In3AlSb2As2 (C2), at 2 GPa by DD-r2SCANH+SOC => calculated band gap E<sub>g</sub> 0.94 eV
monoclinic Cs<sub>2</sub>KRbAu<sub>2</sub>P<sub>2</sub> (Pm, no. 6), at 2 GPa by HSE06 => cell volume per atom 30.4 Å³ per atom
SnBi2Se2Te2 (R3m) by rVV10 => softest optical mode frequency at q = 0 (negative if unstable) 30.21 1/cm
tetragonal magnesium selenate (I-4, no. 82) by PBEsol => softest optical mode frequency at q = 0 (negative if unstable) 94.30 1/cm
triclinic Na<sub>2</sub>LiH<sub>3</sub>I<sub>2</sub>ClBr<sub>3</sub> (P1, no. 1) by PBEsol => ρ 2.884 g/cm3, mean distance to the closest neighbouring atom 1.982 Å, cell length a 7.290 Å, lattice parameter b 7.557 Å, unit-cell edge length c 7.740 Å, mean Li–neighbor distance (4 nearest neighbors) 2.597 Å
cubic silver(I) arsenate (P-43n, no. 218), +1% biaxial strain in the (001) plane by PET-OMAD-S (machine-learned potential) => strain-induced change in total energy 0.677 meV/atom, direction-averaged in-plane stress σ<sub>ip</sub> (positive for tension) 0.770 GPa
Ga2AlN3 (P3m1), +1% uniaxial strain along [0001] by PET-MAD-S 1.6+D3(BJ) (machine-learned potential) => strain-induced change in total energy 1.317 meV/atom, σ (uniaxial, tension positive) 3.916 GPa
cubic WMo<sub>2</sub>Mn (F-43m, no. 216) by MACE-MPA-0 (machine-learned potential) => bulk modulus B<sub>0</sub> 250 GPa